First-principles data

Calculations on Au1 Hf1 Ti1 (space group P4/nmm) with GGA-PBEsol yield an elastic constant C33 of 189.6 GPa, an elastic constant C44 of 76.86 GPa, a Poisson's ratio (Hill average) of 0.324, a longitudinal speed of sound in a polycrystal of 4.165 km/s, a transverse speed of sound in a polycrystal of 2.124 km/s and an elastic Debye temperature of 269.7 K.
Calculations on As1 Cs1 Zn1 (space group P-6m2) with DFT-LDA yield an elastic constant C33 of 59.00 GPa, an elastic constant C44 of 17.42 GPa, a Poisson's ratio (Hill average) of 0.239, a longitudinal speed of sound in a polycrystal of 3.654 km/s, a transverse speed of sound in a polycrystal of 2.140 km/s and an elastic Debye temperature of 230.7 K.
With rVV10, we obtain for Ag2TeBr6 (space group R-3) an elastic constant C33 of 26.57 GPa, an elastic constant C44 of 8.06 GPa and a Poisson's ratio (Hill average) of 0.333.
With DFT-LDA, we obtain for Ga1 Ge1 Sb1 (space group P-3m1) an elastic constant C33 of 119.3 GPa, an elastic constant C44 of 32.52 GPa, a Poisson's ratio (Hill average) of 0.252, a Vickers hardness (empirical estimate) of 5.226 GPa, a longitudinal speed of sound in a polycrystal of 4.304 km/s and a transverse speed of sound in a polycrystal of 2.480 km/s.
With GGA-PBEsol, we obtain for Mo1 N1 Ta1 (space group P4/nmm) an elastic constant C33 of 563.8 GPa, an elastic constant C44 of 148.5 GPa, a Poisson's ratio (Hill average) of 0.264, a longitudinal speed of sound in a polycrystal of 6.586 km/s, a transverse speed of sound in a polycrystal of 3.731 km/s and an elastic Debye temperature of 537.0 K.
Calculations on Al1 Ga1 La1 (space group P63/mmc) with r²SCAN yield an elastic constant C33 of 104.5 GPa, an elastic constant C44 of 54.72 GPa, a Poisson's ratio (Hill average) of 0.188, a longitudinal speed of sound in a polycrystal of 5.187 km/s, a transverse speed of sound in a polycrystal of 3.216 km/s and an elastic Debye temperature of 362.3 K.
With GGA-PBEsol, we obtain for YRu2Ga2C (space group P4/mmm) an elastic constant C33 of 257.0 GPa, an elastic constant C44 of 67.77 GPa, a Drude plasma energy (mean over directions) of 4.145 eV, a Drude plasma energy (in the basal plane) of 4.040 eV, a Drude plasma energy (along c) of 4.349 eV and a resistivity times mean free path, ρλ (mean over directions) of 12.67 10⁻¹⁶ Ω m².
Calculations on Nb2 Pt1 S4 Se2 (space group P3m1) with rVV10 yield an elastic constant C33 of 46.18 GPa, an elastic constant C44 of 14.36 GPa and a Poisson's ratio (Hill average) of 0.256.
With GGA-PBEsol, we obtain for As2 Ge2 Nb1 Ti1 (space group P4mm) an elastic constant C33 of 307.0 GPa, an elastic constant C44 of 74.58 GPa, a Poisson's ratio (Hill average) of 0.224, a longitudinal speed of sound in a polycrystal of 6.003 km/s, a transverse speed of sound in a polycrystal of 3.580 km/s and an elastic Debye temperature of 464.5 K.
Calculations on Mg1 Si2 Sr1 Zn1 (space group I-4m2) with GGA-PBEsol yield an elastic constant C33 of 114.2 GPa, an elastic constant C44 of 46.91 GPa, a Drude plasma energy (mean over directions) of 3.056 eV, a Drude plasma energy (in the basal plane) of 3.108 eV, a Drude plasma energy (along c) of 2.950 eV and a resistivity times mean free path, ρλ (mean over directions) of 30.42 10⁻¹⁶ Ω m².
With GGA-PBEsol, we obtain for In1 Y5 (space group P4/mmm) an elastic constant C33 of 64.11 GPa, an elastic constant C44 of 42.18 GPa, a Poisson's ratio (Hill average) of 0.262, a longitudinal speed of sound in a polycrystal of 3.946 km/s, a transverse speed of sound in a polycrystal of 2.241 km/s and an elastic Debye temperature of 240.6 K.
With GGA-PBEsol, we obtain for C1 Hf1 S1 Zr1 (space group P63mc) an elastic constant C33 of 346.4 GPa, an elastic constant C44 of 159.5 GPa, a Poisson's ratio (Hill average) of 0.216, a longitudinal speed of sound in a polycrystal of 6.378 km/s, a transverse speed of sound in a polycrystal of 3.838 km/s and an elastic Debye temperature of 515.2 K.
Calculations on ordered GaP0.25As0.75 (space group P-4m2) with GGA-PBEsol yield an elastic constant C33 of 115.2 GPa, an elastic constant C44 of 57.58 GPa, a Poisson's ratio (Hill average) of 0.243, a Vickers hardness (empirical estimate) of 6.877 GPa, a longitudinal speed of sound in a polycrystal of 5.154 km/s and a transverse speed of sound in a polycrystal of 3.005 km/s.
With GGA-PBEsol, we obtain for C2 Ge1 P1 Zr4 (space group P-6m2) an elastic constant C33 of 294.1 GPa, an elastic constant C44 of 128.9 GPa, a Poisson's ratio (Hill average) of 0.236, a longitudinal speed of sound in a polycrystal of 6.891 km/s, a transverse speed of sound in a polycrystal of 4.051 km/s and an elastic Debye temperature of 533.0 K.
With N12, we obtain for K2AgAuTe2 (space group P-6m2) an elastic constant C33 of 24.90 GPa, an elastic constant C44 of 9.35 GPa, a Poisson's ratio (Hill average) of 0.273, a longitudinal speed of sound in a polycrystal of 2.860 km/s, a transverse speed of sound in a polycrystal of 1.599 km/s and an elastic Debye temperature of 167.3 K.
With GGA-PBEsol, we obtain for Cr3 Hf2 Pt1 (space group R-3m) an elastic constant C33 of 337.8 GPa, an elastic constant C44 of 89.14 GPa, a Poisson's ratio (Hill average) of 0.338, a longitudinal speed of sound in a polycrystal of 4.953 km/s, a transverse speed of sound in a polycrystal of 2.452 km/s and an elastic Debye temperature of 332.9 K.
With GGA-PBEsol, we obtain for Be1 K1 P1 (space group P-6m2) an elastic constant C33 of 80.53 GPa, an elastic constant C44 of 21.40 GPa, a Poisson's ratio (Hill average) of 0.200, a longitudinal speed of sound in a polycrystal of 6.702 km/s, a transverse speed of sound in a polycrystal of 4.104 km/s and an elastic Debye temperature of 495.0 K.
Calculations on Al1 In1 Y4 Zn2 (space group R-3m) with GGA-PBEsol yield an elastic constant C33 of 144.0 GPa, an elastic constant C44 of 34.18 GPa, a Poisson's ratio (Hill average) of 0.255, a longitudinal speed of sound in a polycrystal of 4.610 km/s, a transverse speed of sound in a polycrystal of 2.643 km/s and an elastic Debye temperature of 306.9 K.
Calculations on Pd1 Pt2 Zn3 Zr3 (space group P-62m) with GGA-PBEsol yield an elastic constant C33 of 148.3 GPa, an elastic constant C44 of 70.76 GPa, a Poisson's ratio (Hill average) of 0.375, a longitudinal speed of sound in a polycrystal of 4.453 km/s, a transverse speed of sound in a polycrystal of 1.992 km/s and an elastic Debye temperature of 260.6 K.
With vdW-DF3-opt2, we obtain for Cl2 S1 Sr2 (space group R-3m) an elastic constant C33 of 23.29 GPa, an elastic constant C44 of 8.28 GPa and a Poisson's ratio (Hill average) of 0.271.
With GGA-PBEsol, we obtain for B2 Ir2 La1 N1 (space group I4/mmm) an elastic constant C33 of 360.4 GPa, an elastic constant C44 of 90.96 GPa, a Drude plasma energy (mean over directions) of 3.787 eV, a Drude plasma energy (in the basal plane) of 3.724 eV, a Drude plasma energy (along c) of 3.910 eV and a resistivity times mean free path, ρλ (mean over directions) of 21.52 10⁻¹⁶ Ω m².
With HSE, we obtain for Mg3ZnSTe3 (space group R3m) an elastic constant C33 of 72.32 GPa, an elastic constant C44 of 14.98 GPa, a Poisson's ratio (Hill average) of 0.329, a longitudinal speed of sound in a polycrystal of 4.132 km/s, a transverse speed of sound in a polycrystal of 2.087 km/s and an elastic Debye temperature of 225.2 K.
Calculations on Mg1 Te1 (space group R3m) with GGA-PBEsol yield an elastic constant C33 of 57.08 GPa, an elastic constant C44 of 9.91 GPa, a Poisson's ratio (Hill average) of 0.359, a longitudinal speed of sound in a polycrystal of 3.699 km/s, a transverse speed of sound in a polycrystal of 1.735 km/s and an elastic Debye temperature of 180.6 K.
Calculations on C2 Mo1 N2 Ti3 (space group P4mm) with GGA-PBEsol yield an elastic constant C33 of 638.5 GPa, an elastic constant C44 of 166.6 GPa, a Poisson's ratio (Hill average) of 0.231, a longitudinal speed of sound in a polycrystal of 9.559 km/s, a transverse speed of sound in a polycrystal of 5.654 km/s and an elastic Debye temperature of 875.6 K.
With GGA-PBEsol, we obtain for Ru4 Ti1 V3 (space group P4/mmm) an elastic constant C33 of 391.5 GPa, an elastic constant C44 of 105.9 GPa, a Poisson's ratio (Hill average) of 0.330, a longitudinal speed of sound in a polycrystal of 6.524 km/s, a transverse speed of sound in a polycrystal of 3.290 km/s and an elastic Debye temperature of 462.9 K.
Calculations on Hf1 S3 Te1 Zr1 (space group P3m1) with rVV10 yield an elastic constant C33 of 43.34 GPa, an elastic constant C44 of 9.87 GPa and a Poisson's ratio (Hill average) of 0.248.
Calculations on S2 Se3 Te1 Zn6 (space group P3m1) with GGA-PBEsol yield an elastic constant C33 of 126.9 GPa, an elastic constant C44 of 23.44 GPa, a Poisson's ratio (Hill average) of 0.308, a longitudinal speed of sound in a polycrystal of 4.484 km/s, a transverse speed of sound in a polycrystal of 2.362 km/s and an elastic Debye temperature of 279.9 K.
With rVV10, we obtain for S1 Se3 Te2 Ti3 (space group P3m1) an elastic constant C33 of 42.93 GPa, an elastic constant C44 of 10.48 GPa and a Poisson's ratio (Hill average) of 0.266.
Calculations on C1 Hf2 N2 Zr1 (space group P3m1) with HSE yield an elastic constant C33 of 478.2 GPa, an elastic constant C44 of 200.2 GPa, a Poisson's ratio (Hill average) of 0.215, a longitudinal speed of sound in a polycrystal of 6.739 km/s, a transverse speed of sound in a polycrystal of 4.061 km/s and an elastic Debye temperature of 583.7 K.
Calculations on ordered PbGe0.5Si4.5 (space group P3m1) with HSE yield an elastic constant C33 of 168.7 GPa, an elastic constant C44 of 38.84 GPa, a Poisson's ratio (Hill average) of 0.253, a longitudinal speed of sound in a polycrystal of 5.508 km/s, a transverse speed of sound in a polycrystal of 3.166 km/s and an elastic Debye temperature of 368.1 K.
With GGA-PBEsol, we obtain for In2 La1 Ni4 Sc1 (space group P-6m2) an elastic constant C33 of 118.2 GPa, an elastic constant C44 of 34.67 GPa, a Poisson's ratio (Hill average) of 0.345, a longitudinal speed of sound in a polycrystal of 4.280 km/s, a transverse speed of sound in a polycrystal of 2.082 km/s and an elastic Debye temperature of 269.8 K.
With GGA-PBEsol, we obtain for Al1 Cu1 Mn1 (space group P4/nmm) an elastic constant C33 of 195.2 GPa, an elastic constant C44 of 148.3 GPa, a Poisson's ratio (Hill average) of 0.285, a longitudinal speed of sound in a polycrystal of 6.570 km/s, a transverse speed of sound in a polycrystal of 3.603 km/s and an elastic Debye temperature of 527.3 K.